rev-vdW-DF2 run on Hf₂PtS₂Te₃Se (Cm) (remark: doubtful: the cell and its end members may not have kept one structure) finished: energy of mixing from Hf2PtS2Se4 and Hf2PtS2Te4 in the Cm structure = 46.68 meV/atom